Computed values

trigonal CoNiCu in No. 156, [11-20] axis strained uniaxially by -2.4% / DFT (PBE) / mean transverse strain 0.715 %
WTaSe3Te in P3m1, -0.8% uniaxial strain along [11-20] / PBE+D3(BJ) / mean transverse strain 0.181 %
Sn2Si4C3Ge3 in P3m1, +1.6% uniaxial strain along [1-100] / rev-vdW-DF2 / mean transverse strain -0.286 %
calcite-type FeBO3 in R-3c, -0.8% uniaxial strain along [0001] / r2SCAN meta-GGA (remark: not the ground state) / mean transverse strain 0.169 %